DFT results

With r2SCAN meta-GGA, we obtain for a suspended 0.47 nm diameter [100]-oriented nanowire of orthorhombic titanium silicide (TiSi2) in No. 70 (a shortest and c longest, Ti2Si4 per period, 6 atoms in total, 300 K, current parallel to the wire) (remark: not checked against measurements; partly reconstructed from the ideal cut; magnetic here, unlike the bulk, perhaps spuriously; another spin state competes) a G_ball (ΔEF = -0.2 eV) of 0.945 G₀, a G_ball (ΔEF = -0.1 eV) of 0.0803 G₀, a G_ball (ΔEF = +0.1 eV) of 0.0709 G₀ and a G_ball (ΔEF = +0.2 eV) of 0.880 G₀.
Calculations on a free-standing 1.35 nm diameter [100] nanowire of Cu in Fm-3m (45 atoms per repeat, 300 K, current along the wire) with RPBE on rescaled r2SCAN geometries (remark: not checked against measurements) yield a G_ball (ΔEF = -0.2 eV) of 17.0 G₀, a G_ball (ΔEF = -0.1 eV) of 18.2 G₀, a G_ball (ΔEF = +0.1 eV) of 18.9 G₀ and a G_ball (ΔEF = +0.2 eV) of 15.2 G₀.